Computed values

Calculations on hexagonal Hf3NiPt2Al3 in P-62m with r²SCAN yield a shear modulus of 86.6 GPa, a Young's modulus of 222 GPa, a Poisson ratio of 0.28, a density of 11.7 g/cm³, a hydrostatic bulk modulus of 170 GPa and a universal anisotropy index of 0.47.

With r²SCAN, we obtain for orthorhombic Ta6VW in Cmmm a field gradient Vzz (V) of 0.90 ×10²¹ V/m², a field gradient's asymmetry (V) of 0.20, a quadrupole coupling size (V) of 1.13 MHz, a highest NQR line (V) of 0.241 MHz, a field gradient Vzz (W) of 1.94 ×10²¹ V/m² and a field gradient's asymmetry (W) of 0.85.